DFT results

optB88-vdW//rev-vdW-DF2 gives the reaction N₂H₄* + F* → NH₂NH* + HF* on Ir(211) precovered with 12.8 F per nm² (supercell area of 1.09 nm²) (remark: the same calculation in rev-vdW-DF2 missed its lab check on clean surfaces' barriers; the layer rearranges into a higher form than its reference, and a lower one may exist) an activation energy relative to the separately adsorbed reactants of 1.19 eV.
RPBE//rev-vdW-DF2 predicts that the CH₂C(O)CHCO + O → CHC(O)CHCO + OH reaction with all species adsorbed on Rh(100) has an activation energy relative to the separately adsorbed reactants of 1.31 eV.
RPBE//rev-vdW-DF2 predicts that the reaction MoH2Cp2* + H* → MoH2(Cp)* + CpH* on Mo(111) (remark: an adsorbate's ring lies on the surface, and has nearly left its metal; the saddle is only one stage's, and another may be higher; the barrier may be far too high, as the path may not begin at the reactant's lowest pose; DFT didn't follow the whole path) has an activation energy relative to the separately adsorbed reactants of 1.82 eV.
rev-vdW-DF2 predicts that the reaction Ru(EtCp)2* + H* → Ru(EtCp)* + EtCpH* on Ru(10-11) (EtCpH: 1-ethylcyclopentadiene) (remark: this method missed its lab check; the path may rise further; only an estimate, as no saddle converged) has an activation energy relative to the separately adsorbed reactants of 1.62 eV.